Calculated properties

| formula | case | method | remark | result |
|---|---|---|---|---|
| aqueous cleavage of the Si-H bond of Si(OSiH3)(SiH3)(OH)-H (a cluster model of silicon with oxygen) by OH⁻ | explicit solvation by 3 further H2O, 1 mol dm⁻³ etchant, by an associative mechanism | r²SCAN-D4/SMD//B3LYP-D4 | this method missed its lab check; in ωB97M-V/SMD it lies below a neighboring minimum, so is no barrier from that side | G(TS3, H transfer) − G(isolated reactants) at 25 °C -8.9 kJ mol⁻¹ |
| aqueous Si–O scission in a Si(OH)F2-OSiH3 cluster used to model SiO2 (H2O as the attacking species, H2PO4⁻ as the assisting anion) | explicit solvation by 3 further H2O, 1 mol dm⁻³ etchant, by an associative mechanism | PBE0-D3(BJ)/SMD//B3LYP-D4 | this method missed its lab check; in ωB97M-V/SMD it lies below a neighboring minimum, so is no barrier from that side | G(TS3, H transfer) − G(isolated reactants) at 25 °C 27.4 kJ mol⁻¹ |
| the aqueous cleavage of the Si-Ge bond of SiH(OH)2-GeH3 (a cluster model of SiGe) by HF | 3 further explicit waters, etchant at 1 mol/L, associative path | PBE0-D3(BJ)/SMD//B3LYP-D4 | this method missed its lab check; in ωB97M-V/SMD it lies below a neighboring minimum, so is no barrier from that side | G(TS3, H transfer) − G(isolated reactants) at 25 °C 28.8 kJ mol⁻¹ |
| aqueous SiH3-NHSiH3 + H2O reaction (Si–N cleavage, cluster model of hydrogen-rich nitride or polysilazane) | 3 additional explicit water molecules, pure water, associative mechanism | ωB97M-V/SMD//B3LYP-D4 | this method missed its lab check; a structure keeps a stray imaginary mode | Gibbs energy of the third transition state relative to the separated reactants (Si-N breaks and Si-O breaks, 25 °C) 88.7 kJ/mol |
| breaking of the Si-Ge bond in a cluster model of SiGe, SiH3-GeH3, on reaction with F⁻ in the aqueous phase | explicit solvation by 3 further H2O, 1 mol dm⁻³ etchant, by an associative mechanism | r²SCAN-D4/SMD//B3LYP-D4 | this method missed its lab check; no saddle was found, so a constrained structure stands in for it | Gibbs free energy of TS3 (Si-O bond formation) relative to the separated reactants at 25 °C 67.0 kJ mol⁻¹ |
| aqueous cleavage of the Si-N bond of Si(OH)2-NH in the ring Si(OH)2NH(SiH2NH)2 (a cluster model of silicon nitride) by F⁻ | explicit solvation by 3 further H2O, 1 mol dm⁻³ etchant, by an associative mechanism | r²SCAN-D4/SMD//B3LYP-D4 | this method missed its lab check; in ωB97M-V/SMD it lies below a neighboring minimum, so is no barrier from that side | Gibbs free energy change from the isolated reactants to the third transition state (coupled Si-N cleavage and H transfer) at 25 °C 49.3 kJ mol⁻¹ |
| aqueous cleavage of the Si-N bond of Si(NH2)2-NH in the ring Si(NH2)2NH(SiH2NH) (a cluster model of silicon nitride) by water | 3 additional explicit water molecules, pure water, associative mechanism | r²SCAN-D4/SMD//B3LYP-D4 | this method missed its lab check; in ωB97M-V/SMD it lies below a neighboring minimum, so is no barrier from that side | Gibbs free energy change from the isolated reactants to the third transition state (coupled Si-N cleavage and H transfer) at 25 °C -36.1 kJ mol⁻¹ |
| oxidation of the Ge–Ge bond in the germanium cluster model GeH(GeH3)(OH)–GeH3 by peracetic acid in aqueous solution | 3 additional explicit water molecules, 1 M etchant, stepwise oxidation | ωB97M-V/C-PCM//B3LYP-D4 | this method missed its lab check; probably too high, as this functional overestimates saddles with a long O-O bond | Gibbs energy of the third transition state relative to the separated reactants (Ge-O forms, Ge-Ge breaks and O-O breaks, 25 °C) 115.0 kJ/mol |
| oxidation of the Ge–Si bond in GeH2(SiH3)-SiH3 (a cluster model of SiGe) by aqueous H2O2 in the presence of F⁻ | 3 more explicit waters, c(etchant) = 1 mol/L, etchant preassembled, oxidation in multiple steps | LC-ωPBE-D3(BJ)/SMD//B3LYP-D4 | this method missed its lab check; no saddle was found, so a constrained structure stands in for it | Gibbs free energy of TS3 (Si-O bond formation) relative to the separated reactants at 25 °C 80.9 kJ mol⁻¹ |
| cleavage of the Si–N bond in the silicon nitride model cluster Si(NHSiH3)2(OH)-NHSiH3 by aqueous OH⁻ in the presence of N(CH3)4⁺ | associative mechanism, 3 additional explicit waters, preformed etchant complex at 1 mol/L | r²SCAN-D4/SMD//B3LYP-D4 | this method missed its lab check; in ωB97M-V/SMD it lies below a neighboring minimum, so is no barrier from that side | ΔG‡ for Si-N bond cleavage via TS3 measured from the separated reactants at 25 °C 37.9 kJ mol⁻¹ |
| aqueous cleavage of the Si-Si bond of Si(AsH2)(SiH3)(OH)-SiH3 (a cluster model of silicon with arsenic) by HF2⁻ | explicit solvation by 3 further H2O, 1 mol dm⁻³ etchant, by an associative mechanism | LC-ωPBE-D3(BJ)/SMD//B3LYP-D4 | this method missed its lab check; in ωB97M-V/SMD it lies below a neighboring minimum, so is no barrier from that side | free energy of the third transition state (3 hydrogen transfers) relative to the isolated reactants at 25 °C 75.5 kJ mol⁻¹ |
| Si–N bond scission by HF in water for the SiH2(NH2)–NHSiH3 cluster model of H-rich SiN_x or polysilazane | explicit solvation by 3 further H2O, 1 mol dm⁻³ etchant, by an associative mechanism | LC-ωPBE-D3(BJ)/SMD//B3LYP-D4 | this method missed its lab check; in ωB97M-V/SMD it lies below a neighboring minimum, so is no barrier from that side | ΔG‡ for Si-N bond cleavage via TS3 measured from the separated reactants at 25 °C -45.9 kJ mol⁻¹ |
| cleavage of the Ge-N bond by aqueous F⁻ in the Ge(OH)3-NHGe(OH)3 cluster model of an oxidized Ge nitride surface | explicit solvation by 3 further H2O, 1 mol dm⁻³ etchant, by an associative mechanism | r²SCAN-D4/SMD//B3LYP-D4 | this method missed its lab check; in ωB97M-V/SMD it lies below a neighboring minimum, so is no barrier from that side | G(TS3, H transfer) − G(isolated reactants) at 25 °C 0.0 kJ mol⁻¹ |
| aqueous cleavage of the Si-O bond of SiF2-O in the ring SiF2O(SiH2O)3 (a cluster model of SiO2) by HF | explicit solvation by 3 further H2O, 1 mol dm⁻³ etchant, by an associative mechanism | PBE0-D3(BJ)/SMD//B3LYP-D4 | this method missed its lab check; in ωB97M-V/SMD it lies below a neighboring minimum, so is no barrier from that side | G(TS3, H transfer) − G(isolated reactants) at 25 °C 39.1 kJ mol⁻¹ |
| Si-Si bond cleavage in SiH2(SiH3)-SiH3 (a cluster model of silicon) by OH⁻ in aqueous solution | explicit solvation by 3 further H2O, 1 mol dm⁻³ etchant, by an associative mechanism | LC-ωPBE-D3(BJ)/SMD//B3LYP-D4 | this method missed its lab check; in ωB97M-V/SMD it lies below a neighboring minimum, so is no barrier from that side | G(TS3, H transfer) − G(isolated reactants) at 25 °C 53.8 kJ mol⁻¹ |
| Ge-Ge bond oxidation by aqueous H2O2 in wet etching of germanium (modeled as a GeF3-GeH3 cluster) | 3 additional explicit water molecules, 1 M etchant, stepwise oxidation | PBE0-D3(BJ)/SMD//B3LYP-D4 | this method missed its lab check; no saddle was found, so a constrained structure stands in for it | Gibbs free energy change from the isolated reactants to the third transition state (coupled Ge-O cleavage and H transfer) at 25 °C 60.9 kJ mol⁻¹ |
| Nb-N bond-breaking reaction in wet etching of an oxidized niobium nitride surface (modeled as the cluster NbO(OH)2-NHNbO(OH)2) by aqueous HF2⁻ | 3 added explicit waters, c(etchant) = 1 mol/L, via initial addition of the new group to the metal | ωB97M-V/C-PCM//B3LYP-D4 | this method missed its lab check; no saddle was found, so a constrained structure stands in for it; includes the metal's uptake of water; the metal may hold too few waters; forms with a further bridge, which can be much lower, were left out | ΔG‡ for Nb-N bond cleavage via TS3 measured from the separated reactants at 25 °C -99.0 kJ mol⁻¹ |
| aqueous cleavage of the Si-O bond of Si(OH)2(O⁻)-OSiH3 (a cluster model of SiO2 in an alkali) by HF with H3O⁺ | associative mechanism, 3 additional explicit waters, preformed etchant complex at 1 mol/L | r²SCAN-D4/SMD//B3LYP-D4 | this method missed its lab check; in ωB97M-V/SMD it lies below a neighboring minimum, so is no barrier from that side | ΔG‡ for Si-O bond cleavage via TS3 measured from the separated reactants at 25 °C -51.6 kJ mol⁻¹ |
| the aqueous cleavage of the Si-O bond of Si(OH)2-O in the ring Si(OH)2O(Si(OH)2O)3 (a cluster model of SiO2) by HF2⁻ | 3 further explicit waters, etchant at 1 mol/L, associative path | ωB97M-V/C-PCM//B3LYP-D4 | this method missed its lab check; in ωB97M-V/SMD it lies below a neighboring minimum, so is no barrier from that side | G(TS3, H transfer) − G(isolated reactants) at 25 °C 15.2 kJ mol⁻¹; ΔG‡ of TS4 (Si–O bond scission) measured from the separated reactants at 25 °C 13.3 kJ mol⁻¹ |
| H3PO4 attack on SiF3-OH in water with cleavage of the Si-O bond | explicit solvation by 3 further H2O, 1 mol dm⁻³ etchant, by an associative mechanism | r²SCAN-D4/SMD//B3LYP-D4 | this method missed its lab check; in ωB97M-V/SMD it lies below a neighboring minimum, so is no barrier from that side | G(TS3, H transfer) − G(isolated reactants) at 25 °C 8.2 kJ mol⁻¹ |
| Si(OSiH3)(NH2)2-NHSiH3 + OH⁻ reaction in water (Si–N cleavage, silicon oxynitride cluster model) | explicit solvation by 3 further H2O, 1 mol dm⁻³ etchant, by an associative mechanism | r²SCAN-D4/SMD//B3LYP-D4 | this method missed its lab check; in ωB97M-V/SMD it lies below a neighboring minimum, so is no barrier from that side | ΔG‡ for Si-N bond cleavage via TS3 measured from the separated reactants at 25 °C 44.3 kJ mol⁻¹ |
| aqueous cleavage of the Si-N bond of Si(NHSiH3)2F-NHSiH3 (a cluster model of silicon nitride) by NH2OH (by its O) | explicit solvation by 3 further H2O, 1 mol dm⁻³ etchant, by an associative mechanism | ωB97M-V/C-PCM//B3LYP-D4 | this method missed its lab check | ΔG‡ for Si-N bond cleavage via TS3 measured from the separated reactants at 25 °C 44.9 kJ mol⁻¹; G(product complex) − G(separated reactants) at 25 °C 1.6 kJ mol⁻¹ |
| HF-induced Si–N scission of Si(OSiH3)(NH2)2-NHSiH3 (SiON cluster model) in water | explicit solvation by 3 further H2O, 1 mol dm⁻³ etchant, by an associative mechanism | ωB97M-V/SMD//B3LYP-D4 | this method missed its lab check; in ωB97M-V/SMD it lies below a neighboring minimum, so is no barrier from that side | G(TS3, H transfer) − G(isolated reactants) at 25 °C -25.9 kJ mol⁻¹ |
| Si–Si bond rupture in aqueous medium with HF as the etching species (silicon represented by the cluster SiH2(OH)–Si(SiH3)3) | explicit solvation by 3 further H2O, 1 mol dm⁻³ etchant, by an associative mechanism | ωB97M-V/C-PCM//B3LYP-D4 | this method missed its lab check; in ωB97M-V/SMD it lies below a neighboring minimum, so is no barrier from that side | G(TS3, H transfer) − G(isolated reactants) at 25 °C 44.6 kJ mol⁻¹ |
| the aqueous cleavage of the Si-N bond of Si(OSiH3)3-NHSiH3 (a cluster model of silicon oxynitride) by water | 3 further explicit waters, in pure water, associative path | PBE0-D3(BJ)/SMD//B3LYP-D4 | this method missed its lab check; in ωB97M-V/SMD it lies below a neighboring minimum, so is no barrier from that side | G(TS3, H transfer) − G(isolated reactants) at 25 °C 70.6 kJ mol⁻¹ |
| Si–Si scission in SiH2(SiH3)-SiH3 (Si cluster model) by HO2⁻ in water without O–O scission | explicit solvation by 3 further H2O, 1 mol dm⁻³ etchant, by an associative mechanism | ωB97M-V/C-PCM//B3LYP-D4 | this method missed its lab check; in ωB97M-V/SMD it lies below a neighboring minimum, so is no barrier from that side | G(TS3, H transfer) − G(isolated reactants) at 25 °C 43.8 kJ mol⁻¹ |
| HF-mediated Si–Ge bond scission in the SiGe model cluster Si(GeH3)(OH)2-GeH3 in water | explicit solvation by 3 further H2O, 1 mol dm⁻³ etchant, by an associative mechanism | DLPNO-CCSD(T)/CBS//B3LYP-D4 plus ωB97M-V/SMD solvation | this method missed its lab check; in ωB97M-V/SMD it lies below a neighboring minimum, so is no barrier from that side | G(TS3, H transfer) − G(isolated reactants) at 25 °C 40.0 kJ mol⁻¹ |
| reaction of the F⁻ anion with the silicon nitride model compound Si(NH2)2F-NH2 to break the Si–N bond under aqueous conditions | explicit solvation by 3 further H2O, 1 mol dm⁻³ etchant, by an associative mechanism | DLPNO-CCSD(T)/CBS//B3LYP-D4 plus ωB97M-V/SMD solvation | this method missed its lab check | Gibbs free energy of TS3 (Si-F bond formation) relative to the separated reactants at 25 °C 79.3 kJ mol⁻¹; free energy of the adduct INT4 relative to the isolated reactants at 25 °C 38.7 kJ mol⁻¹; ΔG‡ of TS4 (Si–N bond scission) measured from the separated reactants at 25 °C 41.6 kJ mol⁻¹; G(product complex) − G(separated reactants) at 25 °C -27.7 kJ mol⁻¹ |
| Si–Si bond rupture in aqueous medium with HF as the etching species (silicon represented by the cluster Si(SiH3)(OH)F–SiH3) | explicit solvation by 3 further H2O, 1 mol dm⁻³ etchant, by an associative mechanism | ωB97M-V/SMD//B3LYP-D4 | this method missed its lab check; in ωB97M-V/SMD it lies below a neighboring minimum, so is no barrier from that side | G(TS3, H transfer) − G(isolated reactants) at 25 °C 55.6 kJ mol⁻¹ |
| Si(NH2)F2-NHSiH3 + H3PO4 reaction in water (Si–N bond breaking, silicon nitride cluster model) | explicit solvation by 3 further H2O, 1 mol dm⁻³ etchant, by an associative mechanism | ωB97M-V/SMD//B3LYP-D4 | this method missed its lab check; in ωB97M-V/SMD it lies below a neighboring minimum, so is no barrier from that side | G(TS3, H transfer) − G(isolated reactants) at 25 °C -18.4 kJ mol⁻¹; relative Gibbs energy of TS4 (2 H transfers, 25 °C, separated reactants taken as zero) -52.0 kJ mol⁻¹ |
| the aqueous cleavage of the Si-O bond of Si(OH)2F-OSi(OH)3 (a cluster model of SiO2) by two HF | 3 further explicit waters, etchant at 1 mol/L, its parts already together, associative path | r²SCAN-D4/SMD//B3LYP-D4 | this method missed its lab check; in ωB97M-V/SMD it lies below a neighboring minimum, so is no barrier from that side | ΔG‡ for Si-O bond cleavage via TS3 measured from the separated reactants at 25 °C 29.9 kJ mol⁻¹ |
| ethylenediamine-assisted hydrolysis of the Si–Si bond in the silicon cluster model Si(OH)3-SiH3 in aqueous solution | explicit solvation by 3 further H2O, 1 mol dm⁻³ etchant, by an associative mechanism | ωB97M-V/C-PCM//B3LYP-D4 | this method missed its lab check; a structure keeps a stray imaginary mode | G(TS3, H transfer) − G(isolated reactants) at 25 °C 11.7 kJ mol⁻¹ |